- sulvanite-type Cu3VTe4 in P-43m, temperature: 300: derived from AMSET without the carriers' screening of phonons (r2SCAN's bands fitted to HSE06's, with spin-orbit coupling), and from the phonons' Boltzmann equation (r2SCAN) peak n-type ZT at 300 K with the calculated lattice thermal conductivity 0.16